We ran DFT (PBE) on a neutral As vacancy (VAs) (site 7 of 7) in triclinic InGaAl5As7 in P1 (relative to the pure elements, supercell of 28 atoms) and found that its formation energy is 3.98 eV. When a neutral S vacancy (VS) (site 2 of 3) in trigonal TiSnS3Se in P3m1 (biaxially strained by +1.6% in the (0001) plane, cell of 24 atoms) is calculated with HSE06 hybrid DFT (remark: doubtful), the calculated widest gap near the Fermi level is 0.746 eV. We ran optB88-vdW on the (010) monoclinic ordered SnS0.5Te0.5 surface in Cm (8.5 Å slab) and found that its electron affinity is 4.05 eV. When monoclinic InGaO3 in C2/m is calculated with DFT (PBE), the calculated band gap is 1.65 eV. Measurements on it find a band gap of 3.3 eV (β-Ga2O3 type, approximate). We ran r2SCAN meta-GGA on monoclinic In3PAsSb in Cm and found that its volume is 29.6 Å³ per atom. We ran DFT (PBEsol) on the (010) monoclinic ordered Zr0.5Ti0.5O2 surface in P21/m (5.8 Å slab) and found that its ionization potential is 7.53 eV. When a sheet of SnSSe in P3m1 (2 layers) is calculated with r2SCAN+D3(BJ), the ionization potential is 6.54 eV. When the (11-20) surface of LaNi2Si in R-3m (6.0 Å film) is calculated with DFT (PBEsol), the surface energy is 1.63 J/m². We ran DFT-LDA on the (111) cubic Mn surface in Fm-3m (14.0 Å slab) (remark: doubtful) and found that its density of states within about 0.2 eV of the Fermi level is 1.262 states/eV per atom. When beta-GaAlO3 in C2/m is calculated with MACE-MPA-0 (machine-learned potential), the volume is 10.2 Å³ per atom. We ran PBE+D3(BJ) on the (110) B3 AlAs surface (10.1 Å slab) and found that its ionization potential is 5.30 eV. In the lab, AlAs (F-43m) shows an ionisation energy of 6 eV. We ran r2SCAN meta-GGA on a Ge-on-P substitution (GeP) (site 2 of 2) in orthorhombic B5P3As2 in Imm2 (1/9 substitution) (remark: doubtful) and found that its substitution energy is 2.08 eV. When neutral interstitial F (F_i) in rhombohedral ordered AlP0.5Sb0.5 in R3m (relative to the pure elements, supercell of 28 atoms) is calculated with PET-MAD-S 1.6 (machine-learned potential), the formation energy is -3.41 eV. When a neutral Sn vacancy (site 1 of 2) in MgSn3O4 in Pmm2 (32-atom cell) is calculated with r2SCAN+D3(BJ), the mean outward shift of the defect site's first shell of neighbours is 0.136 Å and the largest shift of a host atom is 0.254 Å. When a two-dimensional (2D) nanosheet of rhombohedral Sb2Se2Te in R3m (1 layer thick) is calculated with PBE+D3(BJ), the mean distance to the nearest neighbour is 2.900 Å, the height between the outermost atoms is 6.981 Å and the lattice constant a is 4.075 Å. When tetragonal Co3Pt2Cu3 in P-4m2 is calculated with DFT (PBE), the formation energy is -0.01 eV per atom. We ran LAK on a neutral S vacancy (VS) in Zr2CS MAX phase (relative to the pure elements, supercell of 32 atoms) (remark: doubtful: it includes the strain energy of another functional's geometry) and found that its formation energy is 4.22 eV. When tetragonal MgCd2ZnS4 in I-4 is calculated with PET-OMat-S (machine-learned potential), the shear modulus (Hill average) is 21.55 GPa, the Young's modulus (Hill average) is 57.38 GPa, the elastic constant C11 is 74.13 GPa, the elastic constant C12 is 48.53 GPa, the elastic constant C13 is 48.04 GPa and the elastic constant C33 is 73.74 GPa. We ran DFT (PBE) on a sheet of BiSbSeTe2 and found that its calculated widest gap near the Fermi level is 0.691 eV and its calculated gap between filled and empty levels is 0.691 eV. We ran DFT (PBEsol) on a two-dimensional (2D) nanosheet of Hf3VSe8 (remark: doubtful) and found that its lattice constant a is 7.199 Å and its height between the outermost atoms is 3.267 Å. When monoclinic In8TeSeS6 in Cm is calculated with DFT (PBE), the mean electron effective mass is 0.44 electron masses. When the (11-20) surface of SrLi4CTe in R3m (4.3 Å film) is calculated with HSE06 hybrid DFT (remark: doubtful: the cells may differ in a second way, such as a distortion that only some of them made, so their differences needn't come from the stated change), the calculated smallest direct gap is 0.859 eV. When a C-on-N substitution (CN) in rhombohedral HfTiBN in R3m (25% C-doped) is calculated with DFT (PBEsol), the density of states within about 0.4 eV of the Fermi level is 0.277 states/eV per atom. When trigonal ordered Cd0.5Hg0.5S in P3m1 is calculated with rev-vdW-DF2, the formation energy is -0.47 eV per atom.